| Crystal | Symmetry | Functional | Remark | Heat of formation [eV atom⁻¹] |
|---|---|---|---|---|
| monoclinic Cr1 Mo1 P8 | No. 5 | HSE06 | doubtful: it includes the strain energy of another functional's geometry | -0.28 |
| tetragonal Ag5 Cu2 | No. 139 | MACE-MPA-0 (machine-learned potential) | - | 0.04 |
| In4NAs3 | Pmm2 | LDA | doubtful: it includes the strain energy of another functional's geometry | -0.15 |
| Ti4Rh4Bi3As | P-43m | PET-OMAD-S (machine-learned potential) | - | -0.60 |
| rhombohedral Mn1 Pb2 Te4 | No. 166 | r²SCAN+rVV10 | - | -0.36 |
| tetragonal Co5 Ni4 | No. 139 | r2SCAN | doubtful: it includes the strain energy of another functional's geometry | -0.01 |
| trigonal Ge1 Hf3 Sn2 | No. 156 | MACE-MPA-0 (machine-learned potential) | - | 0.37 |
| triclinic Al1 F1 Te1 | No. 2 | rev-vdW-DF2 | - | -1.73 |
| monoclinic Ir1 O4 Rb4 | No. 12 | vdW-DF-cx | doubtful: it includes the strain energy of another functional's geometry | -1.40 |
| tetragonal Al2 Co1 Cu1 Pt2 Ti2 | No. 115 | r2SCAN | not the ground state | -0.84 |
| monoclinic Bi1 O6 Pb2 Ta1 | No. 12 | LDA | doubtful: it includes the strain energy of another functional's geometry | -2.00 |
| rhombohedral Al1 Ga6 P6 Sb1 | No. 160 | HSE06 | doubtful: it includes the strain energy of another functional's geometry | -0.46 |
| rhombohedral Si5 Sn2 | No. 160 | PET-OMat-S (machine-learned potential) | - | 0.14 |
| tetragonal Cu2 Mn1 Ni5 | No. 139 | BEEF-vdW | doubtful: it includes the strain energy of another functional's geometry | -0.01 |
| HfSSe | P63mc | SCAN | doubtful: it includes the strain energy of another functional's geometry | -1.65 |
| Y2CBrCl | P1 | rev-vdW-DF2 | - | -1.64 |